1. Ag2HgGeSOTe2 (P1, triclinic), -0.5% isotropic strain within the (001) plane: optPBE-vdW cell volume per atom 25.0 Å³ per atom
2. Ga2Al2AsSb3 (Fmm2), Amm2 order: r2SCAN50 calculated band gap 2.99 eV
3. LiAg3 (Pm-3m, cubic): MS-PBEl (remark: doubtful) electronic density of states near the Fermi level (within about 0.2 eV) 0.272 states/eV per atom
4. Cr4Mg2CAs (P-3m1, trigonal): HSE06 hybrid DFT magnetic moment per atom 1.90 μB/atom
5. Co4AgRu5 (P4/mmm, tetragonal): PET-OMat-S (machine-learned potential) frequency of the lowest Γ-point optical mode (negative values denote imaginary frequencies) 55.91 cm⁻¹
6. CIn4Cl6O (R3m, rhombohedral): rVV10 frequency of the lowest Γ-point optical mode (negative values denote imaginary frequencies) -60.35 cm⁻¹
7. ZrP2O6F2 (P-3m1, trigonal): rev-vdW-DF2 formation energy per atom -2.85 eV per atom
8. TaVS2Se2 (R3m, rhombohedral): rMS-RPBEl (remark: doubtful: it includes the strain energy of another functional's geometry) formation energy per atom -0.75 eV per atom
9. VReFe4 (F-43m, cubic): LDA (VWN) electronic density of states near the Fermi level (within about 0.2 eV) 1.651 states/eV per atom, spin polarization near the Fermi level 7.01 %, highest spin magnetic moment among all atomic sites 1.239 μB
10. alpha-Fe2O3 (R-3c, rhombohedral): r2SCAN meta-GGA magnetic moment per atom 2.00 μB/atom; vs lab value: saturation moment per atom = 0.002 μB (α (hematite), in a saturating field, along perpendicular to [111], weak ferromagnetic moment of canted antiferromagnet)
11. K2Ga2As3 (P21/c), +2.25% uniaxial strain along [100], other dimensions held: HSE06 hybrid DFT calculated band gap 1.71 eV
12. SiN2 (Pa-3, cubic): r2SCAN meta-GGA cell volume per atom 7.3 Å³ per atom